Simulation summary

Q: What does SevenNet-l3i5 (machine-learned potential) give for GaLa$_2$Te in R$\bar{3}$m, rhombohedral (remark: doubtful: it relaxed to a cell whose proportions differ from the given one's by over 8%)?
A: The bulk modulus B is 45 GPa.

Q: What does PBEsol give for MoOsTa$_2$ in Fm$\bar{3}$m, cubic?
A: The bulk modulus B is 287 GPa.

Task: estimate the SevenNet-0 (machine-learned potential) result for FeNi$_2$O$_6$Rh in R3, rhombohedral (ordered R3 structure with 50% unlike-atom pairs).
Answer: bulk modulus B 121 GPa

Q: What does r2SCAN give for Co$_7$Pb in I4/mmm, tetragonal (remark: doubtful)?
A: The bulk modulus B is 155 GPa.